First-principles data

[DFT (r2SCAN)] amorphous phase of In-Ga-Zn-O with 2:1:3 cation stoichiometry, O atom (bonded to 1 In and 3 Zn; 2.64 Å from the defect) at an O vacancy (charge +2; the missing O was bonded to 1 In, 1 Ga and 2 Zn; nearest metals Zn at 2.2 Å, Ga at 2.3 Å, Zn at 2.4 Å, In at 2.6 Å and Zn at 3.4 Å) (remark: not checked against measurements; a learned potential made the glass; without the cell's charged background, about 0.2 eV higher per unit of positive charge; with the core hole its sign may differ): initial-state O 1s binding energy relative to the average for oxygen in the defect-free film = -0.07 eV, initial-state O 1s core-level shift (CLS) from the same atom's binding energy in the pristine structure = 0.39 eV
[DFT (r2SCAN)] a-InGaO (In:Ga = 3:1), O atom (bonded to 3 In; 3.55 Å from the defect) at an O vacancy holding one H (charge +1; as H on metal; the missing O was bonded to 4 In; nearest metals In at 1.9 Å, In at 2.3 Å, In at 2.6 Å, In at 2.8 Å and In at 3.3 Å) (remark: not checked against measurements; a learned potential made the glass; without the cell's charged background, about 0.2 eV higher per unit of positive charge; with the core hole its sign may differ): initial-state O 1s binding energy relative to the average for oxygen in the defect-free film = 0.19 eV, initial-state O 1s core-level shift (CLS) from the same atom's binding energy in the pristine structure = 0.17 eV
[DFT (r2SCAN)] amorphous In-Ga-Zn oxide (In:Ga:Zn = 4:1:1), O atom (bonded to 3 In and 1 Ga; 3.60 Å from the defect) at interstitial H (charge -1; as a hydroxyl; nearest metals Zn at 2.4 Å, In at 2.7 Å, In at 3.1 Å, Ga at 3.1 Å and Ga at 3.2 Å) (remark: not checked against measurements; a learned potential made the glass; it may ionize in a larger cell; metals trap two of the electrons, and in HSE06 such forms are almost never as stable as charge +1; includes a lasting rearrangement of the glass; without the cell's charged background, about 0.2 eV higher per unit of positive charge; with the core hole its sign may differ): initial-state O 1s binding energy relative to the average for oxygen in the defect-free film = 0.27 eV, initial-state O 1s core-level shift (CLS) from the same atom's binding energy in the pristine structure = 0.03 eV
[DFT (r2SCAN)] amorphous phase of In-Ga-Zn-O with 2:3:1 cation stoichiometry, O atom (bonded to 1 In, 1 Ga and 1 Zn; 2.13 Å from the defect) at an O vacancy holding two H (charge +2; as one H on metal and a hydroxyl; the missing O was bonded to 2 In and 1 Ga; nearest metals Ga at 1.8 Å, In at 2.1 Å, In at 2.5 Å, Ga at 2.9 Å and Zn at 3.1 Å) (remark: not checked against measurements; a learned potential made the glass; without the cell's charged background, about 0.2 eV higher per unit of positive charge; with the core hole its sign may differ): initial-state O 1s binding energy relative to the average for oxygen in the defect-free film = 0.09 eV, initial-state O 1s core-level shift (CLS) from the same atom's binding energy in the pristine structure = 0.15 eV
[DFT (r2SCAN)] a-InGaO (In:Ga = 1:5), O atom (bonded to 1 In and 2 Ga; 2.89 Å from the defect) at an O vacancy holding one H (charge -1; as H on metal; the missing O was bonded to 3 Ga; nearest metals Ga at 1.6 Å, Ga at 1.8 Å, Ga at 2.5 Å, Ga at 3.4 Å and Ga at 3.6 Å) (remark: not checked against measurements; a learned potential made the glass; metals trap two of the electrons, and in HSE06 such forms are almost never as stable as charge +1; without the cell's charged background, about 0.2 eV higher per unit of positive charge; with the core hole its sign may differ): initial-state O 1s binding energy relative to the average for oxygen in the defect-free film = 0.46 eV, initial-state O 1s core-level shift (CLS) from the same atom's binding energy in the pristine structure = 0.01 eV
[DFT (r2SCAN)] a-InGaO (In:Ga = 1:1), O atom (bonded to 3 In and 1 Ga; 3.10 Å from the defect) at an O vacancy with one H 3.0 Å away (charge +1; as H on metal; the missing O was bonded to 2 In and 2 Ga; the metals nearest to the vacant site are In at 2.2 Å, Ga at 2.4 Å, Ga at 2.4 Å, In at 2.8 Å and Ga at 3.4 Å) (remark: not checked against measurements; a learned potential made the glass; without the cell's charged background, about 0.2 eV higher per unit of positive charge; with the core hole its sign may differ): initial-state O 1s binding energy relative to the average for oxygen in the defect-free film = 0.42 eV, initial-state O 1s core-level shift (CLS) from the same atom's binding energy in the pristine structure = 0.00 eV
[DFT (r2SCAN)] amorphous phase of In-Ga-Zn-O with 3:1:1 cation stoichiometry, O atom (bonded to 3 In and 1 Ga; 3.55 Å from the defect) at interstitial H (charge +1; as a hydroxyl; nearest metals Zn at 2.3 Å, In at 2.6 Å, In at 2.6 Å, In at 2.6 Å and In at 3.0 Å) (remark: not checked against measurements; a learned potential made the glass; the structure isn't a minimum in HSE06; includes a lasting rearrangement of the glass; without the cell's charged background, about 0.2 eV higher per unit of positive charge; with the core hole its sign may differ): initial-state O 1s binding energy relative to the average for oxygen in the defect-free film = 0.72 eV, initial-state O 1s core-level shift (CLS) from the same atom's binding energy in the pristine structure = 0.22 eV
[DFT (r2SCAN)] a-InZnO (In:Zn = 5:1), O atom (bonded to 3 In; 2.69 Å from the defect) at interstitial H (charge +1; as a hydroxyl; nearest metals In at 2.6 Å, In at 2.7 Å, In at 2.8 Å, In at 2.9 Å and In at 3.1 Å) (remark: not checked against measurements; a learned potential made the glass; without the cell's charged background, about 0.2 eV higher per unit of positive charge; with the core hole its sign may differ): initial-state O 1s binding energy relative to the average for oxygen in the defect-free film = -0.44 eV, initial-state O 1s core-level shift (CLS) from the same atom's binding energy in the pristine structure = 0.00 eV
[DFT (r2SCAN)] a-InZnO (In:Zn = 1:2), O atom (neighbours Zn at 1.97 Å (which has 4 O), Zn at 1.98 Å (4 O), Zn at 1.99 Å (5 O), In at 2.20 Å (5 O); 2.56 Å from the defect) at interstitial H (charge -1; as H on metal; nearest metals Zn at 1.8 Å, In at 1.9 Å, In at 2.3 Å, Zn at 2.8 Å and Zn at 3.2 Å) (remark: not checked against measurements; a learned potential made the glass; usually not the lowest form at this charge; includes a lasting rearrangement of the glass; without the cell's charged background, about 0.2 eV higher per unit of positive charge; with the core hole its sign may differ): initial-state O 1s binding energy relative to the average for oxygen in the defect-free film = 0.05 eV, initial-state O 1s core-level shift (CLS) from the same atom's binding energy in the pristine structure = -0.41 eV
[DFT (r2SCAN)] amorphous phase of In-Ga-Zn-O with 1:3:6 cation stoichiometry, O atom (neighbours Ga at 1.93 Å (which has 3 O), Zn at 1.98 Å (4 O), Zn at 2.02 Å (4 O), Zn at 2.05 Å (4 O); 3.9 Å from the defect) at an O vacancy holding one H (charge -1; as H on metal; the missing O was bonded to 1 Ga and 3 Zn; nearest metals Ga at 1.8 Å, Zn at 2.0 Å, Zn at 2.0 Å, Zn at 2.6 Å and In at 3.3 Å) (remark: not checked against measurements; a learned potential made the glass; it may ionize in a larger cell; metals trap two of the electrons, and in HSE06 such forms are almost never as stable as charge +1; without the cell's charged background, about 0.2 eV higher per unit of positive charge; with the core hole its sign may differ): initial-state O 1s binding energy relative to the average for oxygen in the defect-free film = -0.07 eV, initial-state O 1s core-level shift (CLS) from the same atom's binding energy in the pristine structure = -0.38 eV
[DFT (r2SCAN)] a-InGaO (In:Ga = 1:2), O atom (bonded to 1 In and 3 Ga; to 1 In and 2 Ga without the defect; 2.40 Å from the defect) at an O vacancy with one H 2.7 Å away (charge -1; as H on metal; the missing O was bonded to 1 In and 2 Ga; the metals nearest to the vacant site are Ga at 0.8 Å, In at 2.3 Å, Ga at 2.8 Å, Ga at 3.2 Å and Ga at 3.5 Å) (remark: not checked against measurements; a learned potential made the glass; metals trap two of the electrons, and in HSE06 such forms are almost never as stable as charge +1; without the cell's charged background, about 0.2 eV higher per unit of positive charge; with the core hole its sign may differ): initial-state O 1s binding energy relative to the average for oxygen in the defect-free film = -0.03 eV, initial-state O 1s core-level shift (CLS) from the same atom's binding energy in the pristine structure = 0.20 eV
[DFT (r2SCAN)] a-GaZnO (Ga:Zn = 1:2), O atom (bonded to 1 Ga and 3 Zn; 3.41 Å from the defect) at an O vacancy (charge +2; the missing O was bonded to 1 Ga and 2 Zn; nearest metals Zn at 1.8 Å, Ga at 1.9 Å, Zn at 2.2 Å, Ga at 3.1 Å and Zn at 3.4 Å) (remark: not checked against measurements; a learned potential made the glass; includes a lasting rearrangement of the glass; without the cell's charged background, about 0.2 eV higher per unit of positive charge; with the core hole its sign may differ): initial-state O 1s binding energy relative to the average for oxygen in the defect-free film = 0.70 eV, initial-state O 1s core-level shift (CLS) from the same atom's binding energy in the pristine structure = 0.34 eV
[DFT (r2SCAN)] amorphous In-Zn oxide (In:Zn = 1:5), O atom (bonded to 4 Zn; 3.34 Å from the defect) at an O vacancy (charge 0; the missing O was bonded to 1 In and 3 Zn; nearest metals Zn at 1.7 Å, In at 1.8 Å, Zn at 2.1 Å, Zn at 2.2 Å and Zn at 3.2 Å) (remark: not checked against measurements; a learned potential made the glass; includes a lasting rearrangement of the glass; with the core hole its sign may differ): initial-state O 1s binding energy relative to the average for oxygen in the defect-free film = 0.25 eV, initial-state O 1s core-level shift (CLS) from the same atom's binding energy in the pristine structure = 0.32 eV
[DFT (r2SCAN)] a-GaZnO (Ga:Zn = 2:1), O atom (bonded to 2 Ga and 2 Zn; 2.38 Å from the defect) at an O vacancy holding two H (charge +2; as one H on metal and a hydroxyl; the missing O was bonded to 2 Ga and 2 Zn; nearest metals Ga at 1.7 Å, Ga at 2.3 Å, Zn at 2.4 Å, Zn at 2.5 Å and Ga at 3.5 Å) (remark: not checked against measurements; a learned potential made the glass; without the cell's charged background, about 0.2 eV higher per unit of positive charge; with the core hole its sign may differ): initial-state O 1s binding energy relative to the average for oxygen in the defect-free film = -0.05 eV, initial-state O 1s core-level shift (CLS) from the same atom's binding energy in the pristine structure = 0.54 eV
[DFT (r2SCAN)] a-InGaZnO4 at a low density of 5.24 g/cm³, O atom (bonded to 1 In, 1 Ga and 1 Zn; 2.32 Å from the defect) at interstitial H (charge +1; as a hydroxyl; nearest metals Zn at 2.5 Å, Zn at 2.6 Å, Ga at 3.3 Å, Zn at 3.4 Å and In at 3.4 Å) (remark: not checked against measurements; a learned potential made the glass; includes a lasting rearrangement of the glass; without the cell's charged background, about 0.2 eV higher per unit of positive charge; with the core hole its sign may differ): initial-state O 1s binding energy relative to the average for oxygen in the defect-free film = -0.16 eV, initial-state O 1s core-level shift (CLS) from the same atom's binding energy in the pristine structure = 0.11 eV
[DFT (r2SCAN)] amorphous In-Ga-Zn oxide (In:Ga:Zn = 3:2:1), O atom (bonded to 3 In and 2 Zn; 3.69 Å from the defect) at interstitial H (charge -1; as a hydroxyl; nearest metals Ga at 2.3 Å, Zn at 2.6 Å, In at 2.7 Å, Ga at 2.7 Å and Ga at 3.0 Å) (remark: not checked against measurements; a learned potential made the glass; it may ionize in a larger cell; metals trap two of the electrons, and in HSE06 such forms are almost never as stable as charge +1; without the cell's charged background, about 0.2 eV higher per unit of positive charge; with the core hole its sign may differ): initial-state O 1s binding energy relative to the average for oxygen in the defect-free film = -0.14 eV, initial-state O 1s core-level shift (CLS) from the same atom's binding energy in the pristine structure = -0.04 eV